Computed values

formula, space group, theory, ΔE_mix vs. Pnnm LiScTe₂ and Pnnm LiInTe₂ [meV atom⁻¹]
Li₄ScIn₃Te₈, C2/m, DFT-HSE06, 8.937